First-principles data

According to r2SCAN meta-GGA, Va(In)^0 (site 3 of 3) in In5Al (space group Cmmm) (36 atoms/cell) (remark: doubtful: the cells may differ in a second way, such as a distortion that only some of them made, so their differences needn't come from the stated change) has an average outward displacement of the defect's nearest neighbors of -0.090 Å and a max. displacement of host atoms of 1.132 Å.

At the r2SCAN meta-GGA level, Va(Au)^0 (next to 8 Au and 4 V) in VAu6Ag (space group P4/mmm) (32 atoms/cell) shows an average outward displacement of the defect's nearest neighbors of -0.065 Å and a max. displacement of host atoms of 0.084 Å.

According to r2SCAN meta-GGA, a neutral Na vacancy in NaCaIrH6 (space group F-43m) (72-atom cell) has an average outward displacement of the defect's nearest neighbors of 0.081 Å and a max. displacement of host atoms of 0.083 Å.

At the r2SCAN meta-GGA level, Va(Nb)^0 (site 2 of 3) in Zr2Nb5C3 (space group R-3m) (40 atoms/cell) shows an average outward displacement of the defect's nearest neighbors of 0.005 Å and a max. displacement of host atoms of 0.107 Å.

According to HSE06 hybrid DFT, Va(S)^0 (site 2 of 2) in Pb7S3Se4 (space group C2/m) (42 atoms/cell) has an average outward displacement of the defect's nearest neighbors of -0.056 Å and a max. displacement of host atoms of 0.087 Å.

According to r2SCAN meta-GGA, Ti(Si)^0 (3-fold site) in ScCoTiSi2 (space group C2/m) (30 atoms/cell) has an average outward displacement of the defect's nearest neighbors of 0.265 Å and a max. displacement of host atoms of 0.699 Å.

According to r2SCAN meta-GGA, Va(Pb)^0 (site 1 of 3) in Pb3TiSn2O9 (space group P3m1) (30 atoms/cell) has an average outward displacement of the defect's nearest neighbors of 0.131 Å and a max. displacement of host atoms of 0.176 Å.

At the r2SCAN meta-GGA level, a neutral N vacancy (site 1 of 7) in Sc4In3N7 (space group Imm2) (28-atom cell) shows an average outward displacement of the defect's nearest neighbors of 0.018 Å and a max. displacement of host atoms of 0.098 Å.

According to r2SCAN meta-GGA, Va(Cu)^0 in Nb2CuZn3 (space group P63/mmc) (36 atoms/cell) (remark: doubtful: the result may have an error that comes from the set-up or the analysis) has an average outward displacement of the defect's nearest neighbors of -0.084 Å.

According to r2SCAN+rVV10, Zr(I)^0 (site 2 of 2) in ZrRuI6 (space group P31m) (24 atoms/cell) has an average outward displacement of the defect's nearest neighbors of -0.305 Å and a max. displacement of host atoms of 0.598 Å.

At the r2SCAN meta-GGA level, Va(S)^0 (3-fold site) in Zr5S8 (space group R-3m) (26 atoms/cell) shows an average outward displacement of the defect's nearest neighbors of 0.000 Å and a max. displacement of host atoms of 0.041 Å.

According to r2SCAN meta-GGA, Va(Al)^0 (next to 8 Co) in Co2PtNi2Al5 (space group P4mm) (40 atoms/cell) has an average outward displacement of the defect's nearest neighbors of -0.023 Å and a max. displacement of host atoms of 0.085 Å.

At the r2SCAN meta-GGA level, Va(O)^0 (site 1 of 4) in NaCu2H2Se2O10 (space group C2/m) (34 atoms/cell) shows an average outward displacement of the defect's nearest neighbors of -1.122 Å and a max. displacement of host atoms of 1.168 Å.

According to r2SCAN meta-GGA, Y(Pd)^0 (site 4 of 5) in Y3TaPd12 (space group P4/mmm) (32 atoms/cell) (remark: doubtful: the cell, or its vacuum, may be too small for this result) has an average outward displacement of the defect's nearest neighbors of 0.092 Å.

According to r2SCAN meta-GGA, Va(Al)^0 (10-fold site) in Ba3Al5 (space group P63/mmc) (32 atoms/cell) has an average outward displacement of the defect's nearest neighbors of -0.054 Å and a max. displacement of host atoms of 0.354 Å.

According to r2SCAN meta-GGA, Va(Br)^0 in Sb4O5Br2 (space group P21/c) (44 atoms/cell) has an average outward displacement of the defect's nearest neighbors of -0.535 Å and a max. displacement of host atoms of 0.558 Å.